Crystal; Symmetry; System; Theory; Result
Rh₃Nb₂Mg; #123; -; HSE06 hybrid DFT; minimum optical phonon frequency ω_min at the Γ point (imaginary modes negative) 84.28 cm⁻¹
Ga₃P₂Sb; #119; at p = 3 GPa; DFT (PBEsol); "minimum optical phonon frequency ω_min at the Γ point (imaginary modes negative) 55.86 cm⁻¹; mean phonon thermal conductivity κ_ph at a temperature of 300 K 22.59 W/mK; lattice thermal conductivity perpendicular to the c axis at 300 K 26.08 W/mK; isotopically pure lattice thermal conductivity κ_pure at 300 K, averaged over x, y and z 23.45 W/mK"
NiSe2; P-3m1; +1.2% biaxial strain in the (0001) plane; rVV10; minimum optical phonon frequency ω_min at the Γ point (imaginary modes negative) 110.9 cm⁻¹
Zn₃Pt₅; #166; -; DFT (PBEsol); "minimum optical phonon frequency ω_min at the Γ point (imaginary modes negative) 41.84 cm⁻¹; phonon-limited basal-plane resistivity at 300 K 7.900 μΩ-cm; c-axis resistivity due to electron-phonon scattering at 300 K 28.57 μΩ-cm; electron-phonon coupling parameter 0.258; mean free path of electrons at 300 K 12.04 nm"